α-cristobalite SiO2(101) with 4.9 Q3 silanols (single Si-OH) per nm², reaction O-Y(MeCp)2* + O3 → O-Y(MeCp)(MeCpO3)* (oxidant's insertion; following O-H* + Y(MeCp)3 → O-Y(MeCp)2* + MeCpH; the grafted Y is bonded to one O and one OH of the surface), surface cell area 1.63 nm² by transition-state theory on rev-vdW-DF2//r2SCAN+rVV10 (remark: not checked against measurements; an electron probably moves on adsorption; its electronic state is in doubt; one determinant describes ozone poorly; the surface has already gained unpaired spins) → log10 k_ads→TS (k in s⁻¹) at 100 °C 8.4, log10 k_ads→TS (k in s⁻¹) at 200 °C 9.0, log10 k_ads→TS (k in s⁻¹) at 300 °C 9.4, log10 k_ads→TS (k in s⁻¹) at 400 °C 9.7